compound	system	method	remark	log10 of an upper bound on the high-pressure rate constant in s⁻¹ at 200 °C	log10 of an upper bound on the high-pressure rate constant in s⁻¹ at 300 °C	log10 of an upper bound on the high-pressure rate constant in s⁻¹ at 400 °C
the gas-phase reaction TaF5(thf) → TaF5 + THF	thf: tetrahydrofuran	a collision-limit estimate on r2SCAN-D4//PBE0-D3(BJ)	not checked against measurements	5.5	7.7	9.3
gas-phase reaction BHMe2 → BHMe + Me	-	a collision-limit estimate on r2SCAN-D4//PBE0-D3(BJ)	not checked against measurements	-26.7	-18.8	-13.3